Zn₃CuAg₂ [Cmmm], (010) surface, d_slab = 12.6 Å | WC | density of states within about 0.2 eV of the Fermi energy: 0.268 states/eV per atom
CoIrTa₄ [P4/mcc], neutral Co antisite on the Ir site, cell size N_atoms = 24 | r2SCAN | density of states within about 0.4 eV of the Fermi energy: 0.853 states/eV per atom
SnInCu [P4/nmm], (100) surface, d_slab = 4.5 Å | r2SCAN | average distance from each atom to its closest neighbor: 2.641 Å | geometric slab thickness excluding atomic radii: 2.310 Å | shortest interatomic contact: 2.619 Å
Ta8VCr3Fe4 [P4/mmm] | PBEsol | density of states within about 0.4 eV of the Fermi energy: 0.757 states/eV per atom | spin polarisation of the electronic states near the Fermi level: 7.23 % | largest atomic spin magnetic moment: 0.487 μB | alloy formation enthalpy from the Pm-3m parent compounds Ta₂CrFe and Ta₂VFe: 6.003 meV per atom
Pb₂Ta₂Se₃S [Cm] | r2SCAN | average distance from Se to its 3 nearest neighbors: 2.595 Å | average distance from S to its 3 nearest neighbors: 2.473 Å
PdCrAs [Pnma], (010) surface, d_slab = 5.7 Å | r2SCAN | surface energy: 1.2 J m-2
Ti3Cu2Ga [P4/mmm] | LDA | density of states within about 0.4 eV of the Fermi energy: 1.039 states/eV per atom
Ga5AlSb6 [Pmm2], neutral O interstitial, 24-atom cell | SCAN0 | calculated largest Eg near the Fermi energy: 1.528 eV | calculated HOMO-LUMO gap: 1.528 eV
AgScSrSSe₂ [Cmcm], neutral Se vacancy, cell size N_atoms = 36 | r2SCAN | average nearest-neighbor outward relaxation at the defect site: -0.245 Å | maximum atomic displacement in the host lattice: 0.875 Å
BiSb3S2Se4 [Pm] | r2SCAN+D3(BJ) | heat of formation: -0.3 eV per atom
SnAs [P6₃/mmc], (10-10) surface, d_slab = 3.4 Å | HSE06 | calculated band gap: 0.0 eV
Mo2Mn3Co [R-3m] | HSE06 | calculated band gap: 0.0 eV
CoNbAs [Pnma] | vdW-DF2 | density of states within about 0.4 eV of the Fermi energy: 0.756 states/eV per atom
Y2IrRh [P4/mmm], neutral Y-on-Ir antisite, 32-atom cell | PBEsol+DMFT | max. long-lived d moment (PM state): 0.078 μB | max. instantaneous d moment: 1.195 μB
Mn₆V₅Si [Cmmm], (010) surface, d_slab = 18.0 Å | r2SCAN (remark: doubtful) | net magnetic moment μ: 0.5 μB per atom
MgCoO3 [R-3], (0001) surface, 9.0 Å film | PBEsol+SOC (remark: doubtful: it includes the strain energy of another functional's geometry) | surface energy: 0.8 J m-2